First-principles data

Calculations on Zr2CrAu (No. 123) with DFT-r2SCAN yield a volume of 18.3 Å³ per atom.